diffusion of the pair of substitutional Mn and a vacancy on Al sites along the Σ3 (112)[1-10] symmetric tilt grain boundary in L12 Al3Sc by r2SCAN (remark: not checked against measurements) → defect segregation energy, E_seg, from the Al3Sc bulk to the boundary (negative for attraction) -0.57 eV